Simulation summary

According to r2SCAN meta-GGA, La₃Pt₈Ni (space group #166) has a mean density of states in a window of roughly ±0.4 eV centred on EF of 0.635 states/eV per atom.
At the DFT (PBEsol) level, the point defect V_Ga⁰ in IrPdCuGa (space group #216) (32 atoms/cell) shows a mean density of states in a window of roughly ±0.4 eV centred on EF of 0.656 states/eV per atom.
According to AM05, Zr substituting for Ti (site 2 of 3) in Ti3WAl2C2 (space group P3m1) (1 in 12) has a mean density of states in a window of roughly ±0.4 eV centred on EF of 0.387 states/eV per atom.
At the DFT-LDA level, Fe3Co3Ni4 (space group P3m1) shows a mean density of states in a window of roughly ±0.4 eV centred on EF of 1.375 states/eV per atom, an electron spin polarization in an energy window around EF of -18.91 % and a highest spin moment of any atom of 2.110 Bohr magnetons.
At the DFT (PBEsol) level, the point defect V_Ir⁰ (site 3 of 3) in Ir₅Rh₃ (space group #65) (32 atoms/cell) shows a mean density of states in a window of roughly ±0.4 eV centred on EF of 1.073 states/eV per atom.
At the vdW-DF-C09 level, the point defect Cᵢ⁰ in La₂AuGa₇ (space group #115) (30 atoms/cell) shows a mean density of states in a window of roughly ±0.4 eV centred on EF of 0.313 states/eV per atom.
According to HSE06 hybrid DFT, a neutral La vacancy (8-fold site) in Mg3La4Zn (space group P4/mmm) (32-atom cell) has a mean density of states in a window of roughly ±0.4 eV centred on EF of 0.878 states/eV per atom.
According to DFT (PBEsol), the point defect Se_P in BaMnP (space group #129) (substituted fraction x = 1/8) has a mean density of states in a window of roughly ±0.4 eV centred on EF of 0.772 states/eV per atom, an electron spin polarization in an energy window around EF of -23.74 %, a total magnetization of the cell of 11.89 Bohr magnetons and a highest spin moment of any atom of 1.569 Bohr magnetons.
According to HSE06 hybrid DFT, the point defect Pd_Zr⁰ (14-fold site) in Zr₃Pd₄P₄ (space group #71) (33 atoms/cell) has a mean density of states in a window of roughly ±0.4 eV centred on EF of 0.282 states/eV per atom.
According to HSE06 hybrid DFT, the point defect V_Au⁰ (site 4 of 5) in PtAu₁₅ (space group #187) (32 atoms/cell) has a mean density of states in a window of roughly ±0.4 eV centred on EF of 0.260 states/eV per atom.
At the DFT-LDA level, Fe substituting for Ni in δ-Al3Ni2 (space group P-3m1) (1 in 18) shows a mean density of states in a window of roughly ±0.4 eV centred on EF of 0.339 states/eV per atom.
At the DFT (PBEsol) level, the point defect Ag_Cu in SrCu₄As₂ (space group #136) (substituted fraction x = 1/16) shows a mean density of states in a window of roughly ±0.4 eV centred on EF of 0.252 states/eV per atom.
According to r2SCAN meta-GGA, the point defect Ni_Cu (next to 3 Ag and 9 Cu) in Co₂AgCu₃ (space group #156) (doped with 8.33% nickel) has a mean density of states in a window of roughly ±0.4 eV centred on EF of 0.504 states/eV per atom, an electron spin polarization in an energy window around EF of -35.25 %, a total magnetization of the cell of 14.7 Bohr magnetons and a highest spin moment of any atom of 1.952 Bohr magnetons.
At the r2SCAN meta-GGA level, La substituting for Ba in BaPt2Zn2 (space group I4/mmm) (1 in 5) shows a mean density of states in a window of roughly ±0.4 eV centred on EF of 0.375 states/eV per atom.
According to r2SCAN meta-GGA, Ti₄CP₂N (space group #164) has a mean density of states in a window of roughly ±0.4 eV centred on EF of 0.407 states/eV per atom.
According to r2SCAN meta-GGA, Co₅Ni₇B₄ (space group #1) has a mean density of states in a window of roughly ±0.4 eV centred on EF of 0.772 states/eV per atom, an electron spin polarization in an energy window around EF of -48.28 % and a highest spin moment of any atom of 1.815 Bohr magnetons.